ScCuOSe (Pmm2); PBE; formation enthalpy: -1.57 eV atom⁻¹
Cu6CTe (P-6m2, no. 187); LDA; formation enthalpy: 0.76 eV atom⁻¹
NaLaPb2O6 (I-42m); LDA (remark: doubtful: it includes the strain energy of another functional's geometry); formation enthalpy: -1.85 eV atom⁻¹
TaNb2AsO10 (Amm2); r2SCAN; formation enthalpy: -2.42 eV atom⁻¹